Calculated properties

With r²SCAN + SOC, we obtain for electrons in Ba3P6O6N8 (P-3) a 900 K Seebeck coefficient when doped to 1e+18 carriers per cubic centimeter of -746 uV/K, a 900 K Seebeck coefficient when doped to 1e+19 carriers per cubic centimeter of -548 uV/K, a 900 K Seebeck coefficient when doped to 1e+20 carriers per cubic centimeter of -350 uV/K and a 900 K Seebeck coefficient when doped to 1e+21 carriers per cubic centimeter of -154 uV/K.

Calculations on hole carriers in arsenopyrite-type RhSb₂ with HSE06 + SOC yield a 900 K Seebeck coefficient when doped to 1e+18 carriers per cubic centimeter of 22 uV/K, a 900 K Seebeck coefficient when doped to 1e+19 carriers per cubic centimeter of 49 uV/K, a 900 K Seebeck coefficient when doped to 1e+20 carriers per cubic centimeter of 185 uV/K and a 900 K Seebeck coefficient when doped to 1e+21 carriers per cubic centimeter of 109 uV/K.

Calculations on hole carriers in orthorhombic Y₃AlC₃ (#51) with HSE06 + SOC yield a 900 K Seebeck coefficient when doped to 1e+18 carriers per cubic centimeter of -3 uV/K, a 900 K Seebeck coefficient when doped to 1e+19 carriers per cubic centimeter of -3 uV/K, a 900 K Seebeck coefficient when doped to 1e+20 carriers per cubic centimeter of -3 uV/K and a 900 K Seebeck coefficient when doped to 1e+21 carriers per cubic centimeter of -8 uV/K.

With HSE06 + SOC, we obtain for hole carriers in cubic TiRuRhAl (#216) a 900 K Seebeck coefficient when doped to 1e+18 carriers per cubic centimeter of 62 uV/K, a 900 K Seebeck coefficient when doped to 1e+19 carriers per cubic centimeter of 173 uV/K, a 900 K Seebeck coefficient when doped to 1e+20 carriers per cubic centimeter of 206 uV/K and a 900 K Seebeck coefficient when doped to 1e+21 carriers per cubic centimeter of 77 uV/K.

With HSE06 + SOC, we obtain for n-type conduction in orthorhombic Ga₂SnO₄ (#40) a 900 K Seebeck coefficient when doped to 1e+18 carriers per cubic centimeter of -739 uV/K, a 900 K Seebeck coefficient when doped to 1e+19 carriers per cubic centimeter of -541 uV/K, a 900 K Seebeck coefficient when doped to 1e+20 carriers per cubic centimeter of -344 uV/K and a 900 K Seebeck coefficient when doped to 1e+21 carriers per cubic centimeter of -156 uV/K.

With HSE06 + SOC, we obtain for n-type conduction in triclinic BaCdP₂O₇ (#2) a 900 K Seebeck coefficient when doped to 1e+18 carriers per cubic centimeter of -567 uV/K, a 900 K Seebeck coefficient when doped to 1e+19 carriers per cubic centimeter of -370 uV/K and a 900 K Seebeck coefficient when doped to 1e+20 carriers per cubic centimeter of -184 uV/K.

Calculations on holes in CaAl2Sb2O7 (R32) with HSE06 + SOC yield a 900 K Seebeck coefficient when doped to 1e+18 carriers per cubic centimeter of 744 uV/K, a 900 K Seebeck coefficient when doped to 1e+19 carriers per cubic centimeter of 546 uV/K, a 900 K Seebeck coefficient when doped to 1e+20 carriers per cubic centimeter of 350 uV/K and a 900 K Seebeck coefficient when doped to 1e+21 carriers per cubic centimeter of 169 uV/K.

With r²SCAN + SOC, we obtain for electrons in Rb2Se2 (P-62m) (remark: The undoped crystal's own electrons and holes change the coefficient by 10 μV/K or more up to 10¹⁸ per cm³ at 900 K, and the second set's often at heavier doping and lower temperature too. Those values hang on the gap, and on giving electrons and holes the same relaxation time. r2SCAN usually makes a gap too narrow. HSE06 gives these bands a gap of 1.74 eV) a 900 K Seebeck coefficient when doped to 1e+18 carriers per cubic centimeter of -652 uV/K, a 900 K Seebeck coefficient when doped to 1e+19 carriers per cubic centimeter of -478 uV/K, a 900 K Seebeck coefficient when doped to 1e+20 carriers per cubic centimeter of -288 uV/K and a 900 K Seebeck coefficient when doped to 1e+21 carriers per cubic centimeter of -122 uV/K.

With r²SCAN + SOC, we obtain for n-type conduction in tetragonal Ta₂NiRuSn₂ (#122) (remark: The undoped crystal's own electrons and holes change the coefficient by 10 μV/K or more up to 10¹⁹ per cm³ at 600 K and up to 10¹⁹ at 900 K, and the second set's often at heavier doping and lower temperature too. Those values hang on the gap, and on giving electrons and holes the same relaxation time. HSE06 gives these bands a gap of 0.64 eV) a 900 K Seebeck coefficient when doped to 1e+18 carriers per cubic centimeter of -101 uV/K, a 900 K Seebeck coefficient when doped to 1e+19 carriers per cubic centimeter of -218 uV/K, a 900 K Seebeck coefficient when doped to 1e+20 carriers per cubic centimeter of -265 uV/K and a 900 K Seebeck coefficient when doped to 1e+21 carriers per cubic centimeter of -107 uV/K.

With HSE06 + SOC, we obtain for hole carriers in monoclinic BiSiF₇ (#4) a 900 K Seebeck coefficient when doped to 1e+18 carriers per cubic centimeter of 739 uV/K, a 900 K Seebeck coefficient when doped to 1e+19 carriers per cubic centimeter of 540 uV/K, a 900 K Seebeck coefficient when doped to 1e+20 carriers per cubic centimeter of 342 uV/K and a 900 K Seebeck coefficient when doped to 1e+21 carriers per cubic centimeter of 148 uV/K.

With r²SCAN + SOC, we obtain for hole carriers in orthorhombic SrHfO₃ (#62) a 900 K Seebeck coefficient when doped to 1e+18 carriers per cubic centimeter of 902 uV/K, a 900 K Seebeck coefficient when doped to 1e+19 carriers per cubic centimeter of 703 uV/K, a 900 K Seebeck coefficient when doped to 1e+20 carriers per cubic centimeter of 505 uV/K and a 900 K Seebeck coefficient when doped to 1e+21 carriers per cubic centimeter of 308 uV/K.

Calculations on n-type conduction in tetragonal Hf₂Pd₂AlBi (#122) with HSE06 + SOC yield a 900 K Seebeck coefficient when doped to 1e+18 carriers per cubic centimeter of -146 uV/K, a 900 K Seebeck coefficient when doped to 1e+19 carriers per cubic centimeter of -314 uV/K, a 900 K Seebeck coefficient when doped to 1e+20 carriers per cubic centimeter of -262 uV/K and a 900 K Seebeck coefficient when doped to 1e+21 carriers per cubic centimeter of -111 uV/K.

With r²SCAN+U + SOC, we obtain for holes in CoInTeO6 (P312) a 900 K Seebeck coefficient when doped to 1e+18 carriers per cubic centimeter of 856 uV/K, a 900 K Seebeck coefficient when doped to 1e+19 carriers per cubic centimeter of 658 uV/K, a 900 K Seebeck coefficient when doped to 1e+20 carriers per cubic centimeter of 460 uV/K and a 900 K Seebeck coefficient when doped to 1e+21 carriers per cubic centimeter of 263 uV/K.

With r²SCAN + SOC, we obtain for hole carriers in orthorhombic SbO₂ (#52) a 900 K Seebeck coefficient when doped to 1e+18 carriers per cubic centimeter of 798 uV/K, a 900 K Seebeck coefficient when doped to 1e+19 carriers per cubic centimeter of 600 uV/K, a 900 K Seebeck coefficient when doped to 1e+20 carriers per cubic centimeter of 401 uV/K and a 900 K Seebeck coefficient when doped to 1e+21 carriers per cubic centimeter of 203 uV/K.

With HSE06 + SOC, we obtain for hole carriers in triclinic Ba₂Se₃S (#1) a 900 K Seebeck coefficient when doped to 1e+18 carriers per cubic centimeter of 706 uV/K, a 900 K Seebeck coefficient when doped to 1e+19 carriers per cubic centimeter of 509 uV/K, a 900 K Seebeck coefficient when doped to 1e+20 carriers per cubic centimeter of 312 uV/K and a 900 K Seebeck coefficient when doped to 1e+21 carriers per cubic centimeter of 137 uV/K.

Calculations on hole carriers in triclinic Zr₂ON₂ (#1) with HSE06 + SOC yield a 900 K Seebeck coefficient when doped to 1e+18 carriers per cubic centimeter of 716 uV/K, a 900 K Seebeck coefficient when doped to 1e+19 carriers per cubic centimeter of 518 uV/K, a 900 K Seebeck coefficient when doped to 1e+20 carriers per cubic centimeter of 320 uV/K and a 900 K Seebeck coefficient when doped to 1e+21 carriers per cubic centimeter of 127 uV/K.

With HSE06 + SOC, we obtain for hole carriers in orthorhombic Rb₃Au₇ (#65) a 900 K Seebeck coefficient when doped to 1e+18 carriers per cubic centimeter of -2 uV/K, a 900 K Seebeck coefficient when doped to 1e+19 carriers per cubic centimeter of -2 uV/K, a 900 K Seebeck coefficient when doped to 1e+20 carriers per cubic centimeter of -2 uV/K and a 900 K Seebeck coefficient when doped to 1e+21 carriers per cubic centimeter of 2 uV/K.

Calculations on electrons in InSb3S6 (P21/m) with r²SCAN + SOC yield a 900 K Seebeck coefficient when doped to 1e+18 carriers per cubic centimeter of -625 uV/K, a 900 K Seebeck coefficient when doped to 1e+19 carriers per cubic centimeter of -432 uV/K, a 900 K Seebeck coefficient when doped to 1e+20 carriers per cubic centimeter of -235 uV/K and a 900 K Seebeck coefficient when doped to 1e+21 carriers per cubic centimeter of -90 uV/K.

Calculations on hole carriers in rhombohedral Ag₈SF₆ (#148) with HSE06 + SOC yield a 900 K Seebeck coefficient when doped to 1e+18 carriers per cubic centimeter of 491 uV/K, a 900 K Seebeck coefficient when doped to 1e+19 carriers per cubic centimeter of 577 uV/K, a 900 K Seebeck coefficient when doped to 1e+20 carriers per cubic centimeter of 382 uV/K and a 900 K Seebeck coefficient when doped to 1e+21 carriers per cubic centimeter of 183 uV/K.

With r²SCAN + SOC, we obtain for n-type conduction in rhombohedral Ag₃SF (#146) (remark: The undoped crystal's own electrons and holes change the coefficient by 10 μV/K or more up to 10¹⁹ per cm³ at 900 K, and the second set's often at heavier doping and lower temperature too. Those values hang on the gap, and on giving electrons and holes the same relaxation time. r2SCAN usually makes a gap too narrow. HSE06 gives these bands a gap of 1.43 eV) a 900 K Seebeck coefficient when doped to 1e+18 carriers per cubic centimeter of -277 uV/K, a 900 K Seebeck coefficient when doped to 1e+19 carriers per cubic centimeter of -287 uV/K and a 900 K Seebeck coefficient when doped to 1e+20 carriers per cubic centimeter of -129 uV/K.

Calculations on hole carriers in rhombohedral Ge₄Te₃Se (#160) with HSE06 + SOC yield a 900 K Seebeck coefficient when doped to 1e+18 carriers per cubic centimeter of 154 uV/K, a 900 K Seebeck coefficient when doped to 1e+19 carriers per cubic centimeter of 306 uV/K, a 900 K Seebeck coefficient when doped to 1e+20 carriers per cubic centimeter of 254 uV/K and a 900 K Seebeck coefficient when doped to 1e+21 carriers per cubic centimeter of 87 uV/K.

Calculations on hole carriers in orthorhombic BaYCuTe₂S (#63) with HSE06 + SOC yield a 900 K Seebeck coefficient when doped to 1e+18 carriers per cubic centimeter of 613 uV/K, a 900 K Seebeck coefficient when doped to 1e+19 carriers per cubic centimeter of 425 uV/K, a 900 K Seebeck coefficient when doped to 1e+20 carriers per cubic centimeter of 240 uV/K and a 900 K Seebeck coefficient when doped to 1e+21 carriers per cubic centimeter of 89 uV/K.

Calculations on hole carriers in monoclinic Mg₂CdTe₃ (#9) with HSE06 + SOC yield a 900 K Seebeck coefficient when doped to 1e+18 carriers per cubic centimeter of 668 uV/K, a 900 K Seebeck coefficient when doped to 1e+19 carriers per cubic centimeter of 470 uV/K, a 900 K Seebeck coefficient when doped to 1e+20 carriers per cubic centimeter of 276 uV/K and a 900 K Seebeck coefficient when doped to 1e+21 carriers per cubic centimeter of 105 uV/K.

With r²SCAN + SOC, we obtain for holes in delafossite CuGaO2 (R-3m) (remark: The undoped crystal's own electrons and holes change the coefficient by 10 μV/K or more up to 10¹⁸ per cm³ at 900 K, and the second set's often at heavier doping and lower temperature too. Those values hang on the gap, and on giving electrons and holes the same relaxation time. r2SCAN usually makes a gap too narrow. HSE06 gives these bands a gap of 2.43 eV) a 900 K Seebeck coefficient when doped to 1e+18 carriers per cubic centimeter of 795 uV/K, a 900 K Seebeck coefficient when doped to 1e+19 carriers per cubic centimeter of 678 uV/K, a 900 K Seebeck coefficient when doped to 1e+20 carriers per cubic centimeter of 481 uV/K and a 900 K Seebeck coefficient when doped to 1e+21 carriers per cubic centimeter of 281 uV/K.

Calculations on hole carriers in hexagonal Ca₂NI (#194) with r²SCAN + SOC yield a 900 K Seebeck coefficient when doped to 1e+18 carriers per cubic centimeter of 841 uV/K, a 900 K Seebeck coefficient when doped to 1e+19 carriers per cubic centimeter of 643 uV/K, a 900 K Seebeck coefficient when doped to 1e+20 carriers per cubic centimeter of 447 uV/K and a 900 K Seebeck coefficient when doped to 1e+21 carriers per cubic centimeter of 267 uV/K.

Calculations on n-type conduction in monoclinic InF₂ (#15) with r²SCAN + SOC yield a 900 K Seebeck coefficient when doped to 1e+18 carriers per cubic centimeter of -556 uV/K, a 900 K Seebeck coefficient when doped to 1e+19 carriers per cubic centimeter of -359 uV/K and a 900 K Seebeck coefficient when doped to 1e+20 carriers per cubic centimeter of -174 uV/K.

Calculations on n-type conduction in rhombohedral Al₃O₃(PO₄) (#160) with r²SCAN + SOC yield a 900 K Seebeck coefficient when doped to 1e+18 carriers per cubic centimeter of -530 uV/K, a 900 K Seebeck coefficient when doped to 1e+19 carriers per cubic centimeter of -334 uV/K and a 900 K Seebeck coefficient when doped to 1e+20 carriers per cubic centimeter of -152 uV/K.

With HSE06 + SOC, we obtain for n-type conduction in monoclinic K₂HfF₆ (#15) a 900 K Seebeck coefficient when doped to 1e+18 carriers per cubic centimeter of -787 uV/K, a 900 K Seebeck coefficient when doped to 1e+19 carriers per cubic centimeter of -589 uV/K, a 900 K Seebeck coefficient when doped to 1e+20 carriers per cubic centimeter of -390 uV/K and a 900 K Seebeck coefficient when doped to 1e+21 carriers per cubic centimeter of -192 uV/K.

With r²SCAN + SOC, we obtain for holes in Ba4Te3Se (Cmmm) a 900 K Seebeck coefficient when doped to 1e+18 carriers per cubic centimeter of 665 uV/K, a 900 K Seebeck coefficient when doped to 1e+19 carriers per cubic centimeter of 467 uV/K, a 900 K Seebeck coefficient when doped to 1e+20 carriers per cubic centimeter of 276 uV/K and a 900 K Seebeck coefficient when doped to 1e+21 carriers per cubic centimeter of 119 uV/K.

Calculations on holes in monoclinic SiP2O7 (P21/c) with r²SCAN + SOC (remark: The holes are so heavy that they may hop rather than move in bands, which the calculation assumes) yield a 900 K Seebeck coefficient when doped to 1e+18 carriers per cubic centimeter of 843 uV/K, a 900 K Seebeck coefficient when doped to 1e+19 carriers per cubic centimeter of 645 uV/K, a 900 K Seebeck coefficient when doped to 1e+20 carriers per cubic centimeter of 446 uV/K and a 900 K Seebeck coefficient when doped to 1e+21 carriers per cubic centimeter of 249 uV/K.

With HSE06 + SOC, we obtain for n-type conduction in tetragonal ThNI (#129) a 900 K Seebeck coefficient when doped to 1e+18 carriers per cubic centimeter of -644 uV/K, a 900 K Seebeck coefficient when doped to 1e+19 carriers per cubic centimeter of -446 uV/K, a 900 K Seebeck coefficient when doped to 1e+20 carriers per cubic centimeter of -259 uV/K and a 900 K Seebeck coefficient when doped to 1e+21 carriers per cubic centimeter of -136 uV/K.

Calculations on hole carriers in rhombohedral TlYS₂ (#166) with r²SCAN + SOC yield a 900 K Seebeck coefficient when doped to 1e+18 carriers per cubic centimeter of 525 uV/K, a 900 K Seebeck coefficient when doped to 1e+19 carriers per cubic centimeter of 330 uV/K and a 900 K Seebeck coefficient when doped to 1e+20 carriers per cubic centimeter of 153 uV/K.